Task: estimate the PET-OMAD-S (machine-learned potential) result for TiNbS3Se (P3m1, no. 156) (remark: doubtful: it includes the strain energy of another functional's geometry).
Answer: formation energy -1.2 eV per atom

Q: What does DFT (r2SCAN) give for a sheet of ScSbSeTe2 (remark: doubtful: it includes the strain energy of another functional's geometry)?
A: The formation energy is -0.8 eV per atom.

Q: What does DFT (r2SCAN) give for CsNaPdI2Br4 (I-4m2)?
A: The formation energy is -1.1 eV per atom.

Task: estimate the RPBE result for Hg3Bi2 (P-3m1, no. 164) (remark: doubtful: it includes the strain energy of another functional's geometry).
Answer: formation energy 0.3 eV per atom

Task: estimate the DFT (r2SCAN) result for Y2InHf2N5 (R-3m, no. 166) (remark: doubtful: it includes the strain energy of another functional's geometry).
Answer: formation energy -1.6 eV per atom

Task: estimate the PBE+D3(BJ) result for CdZnAsCl (P3m1, no. 156).
Answer: formation energy -0.3 eV per atom

Q: What does DFT-PBEsol give for MgGeO2 (P4/nmm, no. 129) (remark: doubtful: it includes the strain energy of another functional's geometry)?
A: The formation energy is -1.6 eV per atom.

Task: estimate the DFT-PBE result for Pb3HgSe4 (Pm, no. 6) (remark: doubtful: it includes the strain energy of another functional's geometry).
Answer: formation energy -0.4 eV per atom

Q: What does DFT (r2SCAN) give for Au5Ag3Sn8 (P-3m1, no. 164) (remark: doubtful: it includes the strain energy of another functional's geometry)?
A: The formation energy is -0.1 eV per atom.

Q: What does DFT (r2SCAN) give for TaMoSe4 (P-6m2, no. 187) (remark: doubtful: it includes the strain energy of another functional's geometry)?
A: The formation energy is -0.8 eV per atom.

Q: What does PBE+U give for Ba2InVO6 (P-3m1, no. 164)?
A: The formation energy is -2.7 eV per atom.

Q: What does MACE-MPA-0 (machine-learned potential) give for Pt3Se2Te4 (C2/m, no. 12) (C2/m order with 44% unlike pairs) (remark: doubtful: it includes the strain energy of another functional's geometry)?
A: The formation energy is -0.4 eV per atom.